DFT results

rutile-type TiO2 with 2 Si substituted for Ti per 8 formula units (single-domain Cm phase at 0 K, one quasirandom cell, lattice parameters fixed at their stress-free values, ideal rutile frame with a ≤ b) was studied in DFT-PBEsol (remark: the same calculation in r2SCAN+rVV10 missed its lab check; a very soft mode makes the permittivity uncertain along one axis; the cell is polar, so this may be a frozen ferroelectric's response; undoped rutile TiO2 comes out much too soft), where its mean static relative permittivity equals 225, its zero-frequency relative permittivity along a equals 310, its static εr along b equals 310 and its c-axis static dielectric constant equals 53.7.
Within DFT-r2SCAN, La-doped tetragonal (P42/nmc) ZrO2 with La on 6.25% of cation sites and compensating vacancies on 1.56% of O sites (coherent with the (111) plane of the polar phase at +1% biaxial strain, in its own most stable orientation, one SQS supercell (Zr30La2O63)) (remark: the same calculation in r2SCAN+rVV10 missed its lab check; the tetragonal cell is distorted, and is tetragonal only on average) is found to have a mean static dielectric constant at fixed strain of 40.8, a strain-clamped static relative permittivity normal to the film, c axis at about 55° to the normal of 32.3, a minimum principal value of the static relative permittivity tensor at fixed strain of 21.6, an intermediate principal value of the clamped static dielectric tensor of 39.7 and a highest principal static k value at fixed strain of 61.2.
Within r2SCAN+rVV10 with PBEsol's Born charges and ε∞, a perovskite (SrHfO3)_8 cell with N occupying 2 of the O positions and 1 more left vacant (0 K clamped monodomain response, lowest-energy atomic arrangement found, zero-stress geometry in P1, axes apc ≤ bpc ≤ cpc) (remark: this method missed its lab check) is found to have a mean static relative permittivity of 26.8, a zero-frequency relative permittivity along a of 27.0, a static εr along b of 27.7 and a c-axis static dielectric constant of 25.7.
Within DFT (LDA), Pca2₁ ZrO2 with 3.12% Ba on cation sites, compensated by vacancies on 1.56% of O sites ((111) film, in-plane biaxial strain +3%, a single quasi-random Zr31BaO63 configuration) (remark: not checked against measurements) is found to have a mean static dielectric constant at fixed strain of 30.0, an ε⊥ (static, normal to the film plane, fixed strain) of 29.1, an average high-frequency dielectric constant ε∞ of 5.44, a static dielectric constant along the long a axis at fixed strain of 23.8, a clamped static relative permittivity along b of 31.0 and a static dielectric tensor component ε33 at fixed strain, with 3 along the polar axis c of 35.3.
Within DFT-HSE06, Y,Gd-codoped m-HfO2 (P21/c), 3.12% Y and 3.12% Gd per cation site, compensating V_O on 1.56% of O sites (zero pressure, one Hf30YGdO63 SQS) is found to have a mean static dielectric constant at fixed strain of 17.0, a minimum principal value of the static relative permittivity tensor at fixed strain of 14.5, an intermediate principal value of the clamped static dielectric tensor of 17.5 and a highest principal static k value at fixed strain of 18.8.
Within DFT (LDA), polar orthorhombic ZrO2 with Ti substituting for 6.25% of the cations (zero pressure, one Zr30Ti2O64 SQS) is found to have a mean static dielectric constant at fixed strain of 26.5, a static dielectric constant along the long a axis at fixed strain of 22.7, a clamped static relative permittivity along b of 29.3 and a static dielectric tensor component ε33 at fixed strain, with 3 along the polar axis c of 27.5.
an anatase TiO2 supercell of 16 formula units with 1 Ca and 2 Ta substituting for Ti (lowest-energy arrangement identified, zero stress, space group P1, ideal anatase setting with a ≤ b, monodomain, clamped (constant-strain) response at 0 K) was studied in r2SCAN+rVV10 with PBEsol's Born charges and ε∞ (remark: this method missed its lab check; the cell is polar, so this may be a frozen ferroelectric's response), where its mean static relative permittivity equals 49.3, its zero-frequency relative permittivity along a equals 59.4, its static εr along b equals 59.8 and its c-axis static dielectric constant equals 28.7.
Within DFT (LDA), Hf0.75Zr0.25O2:Ba (3.12 cat%) in the monoclinic P21/c phase with compensating V_O on 1.56% of sites (zero pressure, one Hf23Zr8BaO63 SQS) is found to have a mean static dielectric constant at fixed strain of 18.2, a minimum principal value of the static relative permittivity tensor at fixed strain of 15.0, an intermediate principal value of the clamped static dielectric tensor of 19.3 and a highest principal static k value at fixed strain of 20.4.
Within DFT-PBEsol, perovskite CaTiO3 with 2 Ca replaced by La and 2 Ti by Sc in a supercell of 8 formula units (single-domain crystal at 0 K modeled by one zero-stress SQS, strain held fixed, space group P1, pseudocubic lattice constants a ≤ b ≤ c) (remark: the same calculation in r2SCAN+rVV10 missed its lab check; the perovskite cell's tilts and polarity may come from its cation order; functionals disagree on how polar it is; the cell is polar, so this may be a frozen ferroelectric's response; r2SCAN+rVV10 overestimates undoped CaTiO3's permittivity) is found to have a mean static relative permittivity of 124, a zero-frequency relative permittivity along a of 231, a static εr along b of 84.2 and a c-axis static dielectric constant of 58.3.
Within DFT-r2SCAN, Pca2₁ HfO2 with 3.12% Ba on cation sites, compensated by vacancies on 1.56% of O sites ((001) film, in-plane biaxial strain -2%, a single quasi-random Hf31BaO63 configuration) (remark: not checked against measurements) is found to have a mean static dielectric constant at fixed strain of 20.3, an ε⊥ (static, normal to the film plane, fixed strain) of 21.9, an average high-frequency dielectric constant ε∞ of 4.71, a static dielectric constant along the long a axis at fixed strain of 18.3, a clamped static relative permittivity along b of 20.7 and a static dielectric tensor component ε33 at fixed strain, with 3 along the polar axis c of 21.9.
m-phase Hf0.5Zr0.5O2 (P21/c), Si dopant at 6.25% of cation sites, non-charge-compensated O vacancies at 3.12% of O sites (zero pressure, one Hf15Zr15Si2O62 SQS) was studied in DFT-PBEsol (remark: not checked against measurements), where its mean static dielectric constant at fixed strain equals 20.0, its average high-frequency dielectric constant ε∞ equals 5.47, its minimum principal value of the static relative permittivity tensor at fixed strain equals 17.1, its intermediate principal value of the clamped static dielectric tensor equals 20.5 and its highest principal static k value at fixed strain equals 22.4.
Within DFT (LDA), tetragonal (P42/nmc) Hf0.5Zr0.5O2 with Al on 6.25% of the cation sites and compensating vacancies on 1.56% of the O sites (stress-free, one quasi-random Hf15Zr15Al2O63 cell) (remark: the same calculation in r2SCAN+rVV10 missed its lab check; the cell is held, and may deform if free; linear only in small fields; functionals disagree widely) is found to have a mean static dielectric constant at fixed strain of 41.6, a minimum principal value of the static relative permittivity tensor at fixed strain of 20.2, an intermediate principal value of the clamped static dielectric tensor of 45.3 and a highest principal static k value at fixed strain of 59.2.
Pca2₁ Hf0.5Zr0.5O2 with 3.12% Sr on cation sites, compensated by vacancies on 1.56% of O sites ((001) film, in-plane biaxial strain 0%, a single quasi-random Zr16Hf15SrO63 configuration) was studied in DFT-PBEsol (remark: not checked against measurements), where its mean static dielectric constant at fixed strain equals 24.4, its ε⊥ (static, normal to the film plane, fixed strain) equals 25.6, its average high-frequency dielectric constant ε∞ equals 5.27, its static dielectric constant along the long a axis at fixed strain equals 21.5, its clamped static relative permittivity along b equals 26.2 and its static dielectric tensor component ε33 at fixed strain, with 3 along the polar axis c equals 25.6.
Within DFT (LDA), Si-doped monoclinic ZrO2 (P21/c) with 6.25% of cation sites substituted (coherent with the (001) plane of the polar phase at -1% biaxial strain, in its own most stable orientation, one SQS supercell (Zr30Si2O64)) (remark: not checked against measurements; the monoclinic phase is strongly distorted) is found to have a mean static dielectric constant at fixed strain of 18.6, a clamped out-of-plane static dielectric constant with the long axis normal to the film and the 2-fold axis in-plane of 17.0, an average high-frequency dielectric constant ε∞ of 5.16, a minimum principal value of the static relative permittivity tensor at fixed strain of 16.7, an intermediate principal value of the clamped static dielectric tensor of 17.9 and a highest principal static k value at fixed strain of 21.2.
Within DFT (LDA), Pca2₁ Hf0.5Zr0.5O2 with 6.25% La on cation sites, compensated by vacancies on 1.56% of O sites ((001) film, in-plane biaxial strain -1%, a single quasi-random Hf15Zr15La2O63 configuration) (remark: not checked against measurements) is found to have a mean static dielectric constant at fixed strain of 23.1, an ε⊥ (static, normal to the film plane, fixed strain) of 25.0, an average high-frequency dielectric constant ε∞ of 5.30, a static dielectric constant along the long a axis at fixed strain of 20.2, a clamped static relative permittivity along b of 24.1 and a static dielectric tensor component ε33 at fixed strain, with 3 along the polar axis c of 25.0.
tetragonal HfO2 (P42/nmc) whose O sites are 3.12% vacant, uncompensated (in-plane lattice fixed to that of the (111)-oriented polar phase under 0% biaxial strain, own lowest-energy orientation, Hf32O62 supercell) was studied in DFT-PBEsol (remark: the same calculation in r2SCAN+rVV10 missed its lab check; functionals disagree widely), where its mean static dielectric constant at fixed strain equals 52.0, its strain-clamped static relative permittivity normal to the film, c axis at about 55° to the normal equals 48.5, its minimum principal value of the static relative permittivity tensor at fixed strain equals 19.6, its intermediate principal value of the clamped static dielectric tensor equals 63.6 and its highest principal static k value at fixed strain equals 73.0.